We ran r²SCAN on NiAuGa$_2$Te$_4$ in I-4 and found that its T$_{CW}$ is 0.49 K. When Eu$_2$BrClF$_2$ in P4mm is calculated with r2SCAN+U, the T$_{CW}$ is 1.1 K. We ran r²SCAN on La$_2$Co$_5$Ga$_4$ in Fmmm and found that its T$_{CW}$ is 161 K. When monoclinic EuI$_2$ is calculated with r2SCAN+U, the T$_{CW}$ is 0.63 K. In the lab, it shows a Curie-Weiss temperature of 5 K (monoclinic). We ran r²SCAN on Sc8RhSn2 in Immm and found that its T$_{CW}$ is 347 K. When ZrCrAs in P-62m is calculated with r²SCAN, the T$_{CW}$ is 294 K. When CuICl2 in P-1 is calculated with r²SCAN, the T$_{CW}$ is 7.2 K. We ran r²SCAN on TaMn$_4$Ru in F-43m and found that its T$_{CW}$ is -1640 K. We ran r²SCAN on La$_2$Co$_2$Ga$_2$N in C2/m (remark: With all its spins parallel, the crystal lies 6.1 meV per spin above this order in r2SCAN, which is far less than in the model. So its spins don't follow the model, and none of these values can be relied on) and found that its T$_{CW}$ is 109 K. When CrRhIr in I4mm is calculated with r²SCAN, the T$_{CW}$ is -922 K. We ran r²SCAN on La$_2$Cr$_2$C$_2$N in C2/m and found that its T$_{CW}$ is 59 K. We ran r²SCAN on Ti4AlBi2 in I4/mcm and found that its T$_{CW}$ is 250 K. When NbFeAl$_2$ in P4/mmm is calculated with r²SCAN (remark: The state that began with all its spins parallel has moments of quite other sizes, and lies 22 meV per spin above this order in r2SCAN, which is far more than in the model. So its spins don't follow the model, and none of these values can be relied on), the T$_{CW}$ is 1450 K. When Zr4V4Ni3Ru in Amm2 is calculated with r²SCAN, the T$_{CW}$ is 197 K. When LiFeF$_3$ in P2$_1$/m is calculated with r2SCAN+U, the T$_{CW}$ is 4.0 K, the maximum magnon velocity is 0.31 km s⁻¹ and the minimum spin-wave velocity is 0.06 km s⁻¹. When Ag$_2$CuAlO$_4$ in P2/m is calculated with r²SCAN, the T$_{CW}$ is -52 K. We ran r2SCAN+U on Eu11Zn6As12 in C2/m and found that its T$_{CW}$ is 25 K. We ran r²SCAN on CoRhAl$_2$ in P4/mmm and found that its T$_{CW}$ is 147 K, its maximum magnon velocity is 130 km s⁻¹ and its minimum spin-wave velocity is 51 km s⁻¹. When La$_2$Co$_2$Si$_2$C in C2/m is calculated with r²SCAN (remark: With all its spins parallel, the crystal lies 16 meV per spin above this order in r2SCAN, which is far less than in the model. So its spins don't follow the model, and none of these values can be relied on), the T$_{CW}$ is -21 K. When KMn(CN)$_3$ in P2$_1$/c is calculated with r²SCAN, the T$_{CW}$ is -34 K. We ran r²SCAN on Y$_2$Mg$_2$In in Cmmm and found that its T$_{CW}$ is 343 K. We ran r²SCAN on NbVB$_4$ in Immm and found that its T$_{CW}$ is 171 K. When Ti$_4$WBi$_2$ in I4/mcm is calculated with r²SCAN, the T$_{CW}$ is -17 K. When ScZrTiIn in P4/nmm is calculated with r²SCAN, the T$_{CW}$ is -182 K.